First-principles data

Calculations on the gas-phase dissociative ionization e⁻ + SnMe3(Me-amd) → SnMe2(Me-amd) + CH3⁺ + 2 e⁻ (Me-amd: N,N'-dimethylacetamidinato) with r²SCAN-D4//ωB97X-D3(BJ) (remark: not checked against measurements) yield an E$_{th}$ (thermochemical, 0 K) of 12.71 eV.
Calculations on a Ga atom (bonded to 4 O; 3.45 Å from the defect) at interstitial H (charge -1; as H on metal; nearest metals Ga at 1.6 Å, Zn at 2.6 Å, Zn at 2.9 Å, Zn at 3.0 Å and Zn at 3.0 Å) in amorphous In-Ga-Zn oxide (In:Ga:Zn = 1:1:4) with DFT (r2SCAN) (remark: not checked against measurements; a learned potential made the glass; usually not the lowest form at this charge; without the cell's charged background, about 0.2 eV higher per unit of positive charge; with the core hole its sign may differ) yield a Ga 1s binding energy shift in the initial-state approximation, relative to the Ga mean in the pristine film of 0.10 eV and a Ga 1s binding energy shift without final-state effects, relative to the same atom in the absence of the defect of 0.02 eV.
Calculations on the elementary step CH$_3$CHCH$_2$* + * → CH$_3$CCH$_2$* + H* on tetragonal WSi$_2$(112) with Si termination with r²SCAN+rVV10//rev-vdW-DF2 (remark: the same calculation in rev-vdW-DF2 missed its lab check) yield an activation barrier relative to the adsorbed reactant of 1.36 eV and a TS energy vs. gas-phase reactant of -0.18 eV.
Calculations on gaseous SeHEt (name: ethylhydridoselenium) with r²SCAN-D4//ωB97X-D3(BJ) (remark: not checked against measurements) yield an adiabatic IP of 8.67 eV.
Calculations on the gas-phase reaction W(C6H6)(CO)3 → W(C6H6)(CO)2 + CO with a collision-limit estimate on ωB97M-V//PBE0-D3(BJ) (remark: not checked against measurements; a ground state's spin is unsure) yield a log₁₀ of the upper-bound high-pressure-limit rate coefficient in s⁻¹ at 200 °C of -8.1, a log₁₀ of the upper-bound high-pressure-limit rate coefficient in s⁻¹ at 300 °C of -3.5 and a log₁₀ of the upper-bound high-pressure-limit rate coefficient in s⁻¹ at 400 °C of -0.3.
With PBEsol on r²SCAN+rVV10 geometries, we obtain for Ce-doped rutile TiO$_2$ (2 Ce replacing Ti in 8 formula units) (single quasi-random cell, stress σ = 0, SG P1, a ≤ b (ideal rutile axes)) (remark: not checked against measurements; the rutile cell is partly reconstructed) an average a-axis dynamical effective charge of oxygen of -2.81 e, a site-averaged b-axis Born effective charge of oxygen of -2.81 e and a ⟨Z*$_{cc}$⟩ of O of -3.45 e.
With RPBE//rev-vdW-DF2, we obtain for BBB* → B2* + B* on Al/Co-terminated CoAl(110) (remark: not checked against measurements; the surface itself rearranges) a reaction energy with each species adsorbed separately of 0.92 eV.
With ωB97M-V without VV10//ωB97X-D3(BJ), we obtain for gaseous AsH2(OH) (name: hydroxyarsine) a permanent dipole moment of 1.64 D.